First-principles data

DFT-HSE06 predicts that Se-site CN substitutional in a freestanding trigonal-prismatic (2H) MoSe2 monolayer (remark: such values missed their lab check) has a transition level above valence band (+1/0) of 0.90 eV, a transition level below conduction band (+1/0) of 1.07 eV, a transition level relative to the vacuum level (+1/0) of -4.82 eV, a transition level above valence band (0/-1) of 1.64 eV, a transition level below conduction band (0/-1) of 0.33 eV and a transition level relative to the vacuum level (0/-1) of -4.08 eV.
DFT-HSE06 gives H on O's site in alpha-quartz SiO2 (P3221) (remark: this method missed its lab check on levels) a zero phonon line (hole capture at charge 0) of 4.98 eV, a relaxation energy (hole capture at charge 0) of 1.77 eV, a mean phonon energy (hole capture at charge 0) of 107 meV, a classical barrier to nonradiative capture (hole capture at charge 0) of 1.46 eV, an emission peak if radiative (hole capture at charge 0) of 3.21 eV and an emission width at 300 K (hole capture at charge 0) of 1.04 eV.
DFT-r2SCAN predicts that N on Si's site in β-Si3N4 (P63/m) (in its lowest form at each charge) (remark: not checked against measurements) has a relaxation volume (charge 0) of -5.4 Å³.
scalar-relativistic r²SCAN predicts that an isolated system of one neutral calcium atom and one neutral ruthenium atom (lowest electronic state found, head-on collision, by centre-of-mass energy) (remark: not checked against measurements) has a distance of closest approach (at 1 eV) of 1.689 Å, a distance of closest approach (at 3 eV) of 1.598 Å, a distance of closest approach (at 10 eV) of 1.443 Å, a distance of closest approach (at 30 eV) of 1.255 Å, a distance of closest approach (at 100 eV) of 1.014 Å and a distance of closest approach (at 300 eV) of 0.802 Å.
harmonic transition-state theory on RPBE//rev-vdW-DF2 gives CCH2CH2CH(O)CHC(a) → CCHCH2CH(O)CHC(a) + H(a) on the W(110) facet a log10 of the forward rate constant in s⁻¹ (200 °C) of 9.8, a log10 of the forward rate constant in s⁻¹ (300 °C) of 10.4, a log10 of the forward rate constant in s⁻¹ (400 °C) of 10.8 and a log10 of the backward rate constant in s⁻¹ (300 °C, per site at unit coverages) of 7.0.
DFT-r2SCAN gives an O atom (bonded to 2 In, 1 Ga and 1 Zn; 2.68 Å from the defect) at an O vacancy (charge +2; the missing O was bonded to 2 In, 1 Ga and 1 Zn; nearest metals In at 2.0 Å, Zn at 2.2 Å, Ga at 2.3 Å, In at 2.7 Å and Zn at 3.3 Å) in amorphous indium gallium zinc oxide with an atomic ratio of In:Ga:Zn = 1:3:6 (remark: such values missed their lab check; a learned potential made the glass; includes a lasting rearrangement of the glass) a quadrupole coupling C_Q of ¹⁷O of -2.91 MHz and a field-gradient asymmetry η of 0.78.
RPBE//rev-vdW-DF2 predicts that MoOCl4_ads + AlH3_ads → AlH3Cl_ads + MoOCl3_ads over Mo(110) (remark: this method puts whole depositions too far uphill; a bond is so stretched that an adsorbate may be little more than its pieces) has a reaction energy (each species adsorbed separately) of -0.65 eV.
r²SCAN-D4//ωB97X-D3(BJ) predicts that the gas-phase dissociation SiH2 → SiH + H (remark: not checked against measurements) has a bond dissociation energy at 0 K of 3.11 eV.
PBEsol on r²SCAN+rVV10 geometries gives a wurtzite AlN(0001) thin-film capacitor with its top and bottom Ni(111) electrodes shorted together (8 cation planes thick, fcc Ni strained to fit the film, abrupt single-domain model) (remark: not checked against measurements) an out-of-plane electric field in the film (negative if it opposes the polarization) of 1.3 MV/cm.
r²SCAN+rVV10 predicts that a vacuum-separated HfO2 (001) slab containing 6 cation planes and constructed from the non-centrosymmetric orthorhombic structure (space group Pca2_1) (polar axis c, with 2 × (O replaced by 2 F) on each face per 26 Å² cell, faces named by its polarization as cut) (remark: not checked against measurements; the film left that phase as it relaxed, and what it became depends on the search) has an excess stress per face along the cell's 5.01 Å edge (positive if tensile) of -6.75 N/m, an excess stress per face perpendicular to the cell's 5.01 Å edge (positive if tensile) of -6.03 N/m and a magnitude of the shear excess stress per face along the cell's 5.01 Å edge of 0.02 N/m.
RPBE ΔSCF on r²SCAN+rVV10 geometries gives a C atom (in C2H5Zn; bonded to 3 H and C) of the adsorbed product of the step ZnEt2 → ZnEt* + Et* on Ru(0001) with one hcp-bound O atom per four top-layer Ru atoms (2×2 periodicity) (coverage 0.99 per nm²) (remark: not checked against measurements; the product may have lower forms; the hole is probably overscreened in this small cell) a core-level C 1s binding-energy shift (relative to C bonded to 3 H and C in gaseous ZnEt2, after adding the adsorbate-free surface's work function) of -0.94 eV.
B2GP-PLYP-D3(BJ)//ωB97X-D3(BJ) gives the gas-phase dissociation In(OSiH3) → In + SiH3O (remark: not checked against measurements) a bond dissociation energy at 0 K of 4.54 eV.
DFT-r2SCAN predicts that an In atom (neighbours O at 2.12, 2.13, 2.14, 2.17 and 2.20 Å; nearest metal Zn at 3.12 Å; 5.33 Å from the defect) at an O vacancy (charge +1; the missing O was bonded to 1 Ga and 2 Zn; nearest metals Ga at 1.9 Å, Zn at 2.3 Å, Zn at 2.3 Å, Zn at 3.1 Å and In at 3.7 Å) in InGaZnO4 (amorphous, low density, 5.24 g/cm³) (remark: a learned potential made the glass; this form is never the stable one in HSE06) has a net s spin on the atom (in its PAW sphere) of 0.005 electrons, a net p spin on the atom (in its PAW sphere) of 0.001 electrons and a net d spin on the atom (in its PAW sphere) of 0.001 electrons.
r²SCAN ΔSCF gives interstitial Cu in 4H-SiC (P63mc) (4H polytype, charge +1, atom: Si with 4 C at 1.85 to 1.99 Å and 1 Cu at 2.30 Å, 2.3 Å from the defect) (remark: such values missed their lab check; the frozen core may make Si's shifts 10 to 20% too large) a core-level Si 2p binding-energy shift (relative to the same site in the perfect crystal) of 0.69 eV, a core-level Si 2p binding-energy shift (relative to the mean over Si's sites in the perfect crystal) of 0.67 eV, an initial-state part of the Si 2p shift (relative to the same site in the perfect crystal) of 0.75 eV and a final-state (screening) part of the Si 2p shift (relative to the same site in the perfect crystal) of -0.06 eV.
RPBE//rev-vdW-DF2 predicts that the reaction CH2N* → CH2* + N* on Ni-terminated δ-Ni2Si(100) (axes b < a < c) (remark: not checked against measurements) has a reaction energy (each species adsorbed separately) of 0.74 eV.
DFT-PBEsol gives tetragonal ZrO2 (P42/nmc) whose cation sites are 12.5% Gd and 6.25% Ge and whose O sites are 3.12% vacant for charge compensation (stress-free, one quasi-random Zr26Gd4Ge2O62 cell) (remark: not checked against measurements; the tetragonal cell is distorted, and is tetragonal only on average) a mean optical permittivity of 5.34.
harmonic transition-state theory on rev-vdW-DF2 predicts that the reaction Ta(CH3)(NH2)Cl2* → Ta(NH2)Cl2* + CH3* on N-terminated ε-TaN(10-11) (remark: this method missed its lab check on barriers; the barrier may be too low, as DFT didn't follow the whole path) has a log10 of the forward rate constant in s⁻¹ (200 °C) of 6.9, a log10 of the forward rate constant in s⁻¹ (300 °C) of 8.0, a log10 of the forward rate constant in s⁻¹ (400 °C) of 8.8 and a log10 of the backward rate constant in s⁻¹ (300 °C, per site at unit coverages) of 3.7.
HSE06 on r²SCAN geometries predicts that an O atom (bonded to 3 Ga; 3.59 Å from the defect) at an O vacancy (charge 0; the missing O was bonded to 2 Ga and 1 Zn; nearest metals Ga at 1.6 Å, Ga at 1.8 Å, Zn at 2.5 Å, Ga at 3.0 Å and Ga at 3.3 Å) in non-crystalline Ga-Zn oxide of metal composition Ga:Zn = 5:1 (remark: such values missed their lab check; a learned potential made the glass) has a quadrupole coupling C_Q of ¹⁷O of 6.36 MHz.
r²SCAN+rVV10 gives adsorbed WF6 on hydroxylated bixbyite-type Y2O3(111), 3.1 bridging OH/nm² (coverage 0.52 per nm², intact) (remark: not checked against measurements; a bond of the surface opens) an adsorption energy (negative if bound) of -3.56 eV.
HSE06 on r²SCAN geometries gives a Ga atom (bonded to 4 O; 3.53 Å from the defect) at interstitial H (charge -1; as H on metal; nearest metals In at 1.8 Å, In at 2.0 Å, Ga at 3.3 Å, Ga at 3.4 Å and Ga at 3.5 Å) in non-crystalline In-Ga oxide of metal composition In:Ga = 3:1 (remark: such values missed their lab check; a learned potential made the glass; usually not the lowest form at this charge; includes a lasting rearrangement of the glass) a quadrupole coupling C_Q of ⁷¹Ga of 19.3 MHz.
HSE06+D3(BJ)//r²SCAN+rVV10 gives Ru_4 cluster on monolayer WS2 (unreacted with the surface) (remark: the same calculation in r2SCAN+rVV10 missed its lab check) an energy of the heaped or upright form less the flat-lying form of -0.77 eV.
DFT-HSE06 gives the H-Fe pair (H_i–Fe_i) in Si (charge +1, spin 1, about Cs symmetry, nucleus: Si with 4 Si at 2.34 to 2.36 Å and 1 H at 2.41 Å, 4.63 Å from the atom with the most spin) (remark: the isotropic part lacks core polarization) an isotropic ²⁹Si hyperfine coupling a of 15.5 MHz and an axial ²⁹Si hyperfine coupling b (A∥ = a + 2b) of 0.58 MHz.
PBE0-D3(BJ)//ωB97X-D3(BJ) gives the pre-reactive complex in the gas-phase reaction of NbCl5 with HN(CH3)2 forming Nb(N(CH3)2)Cl4 and HCl (singlet) (remark: not checked against measurements) an enthalpy at 298 K relative to the separated reactants of -115.5 kJ/mol.
rev-vdW-DF2 gives the band of the O-H stretch of hydrogen-bonded OH bonded to two Al (the 2nd highest in wavenumber of 3 such; one mode per cell) at the reacting site after the step O-H* + SiMe3Cl → O-SiMe3* + HCl on hydroxylated α-Al2O3(0001), with 15.3 bridging OH per nm² (1.4 nm² cell) (remark: the product may have lower forms) a mean length of the stretching bonds of 0.973 Å.